A surface O atom (bonded to 2 Hf, and to Hf of the adsorbate; 0.8 Å below the adsorbate-free surface's top heavy atom; one of 2 alike) beside the adsorbed product of the step O-HfCl3* + H2O → O-HfCl2(OH)* + HCl (earlier: HfCl4 binds at O-H and loses Cl as HCl) on hydroxylated monoclinic HfO<sub>2</sub>(001) surface (7.6 bridging OH/nm²) (θ = 0.95 nm⁻²) was studied in r2SCAN+rVV10 (remark: the product may have lower forms), where its O-Hf bond length (min) equals 2.06 angstrom, its longest O–Hf bond equals 2.09 angstrom and its r(O_surf–Hf_ads) equals 2.12 angstrom.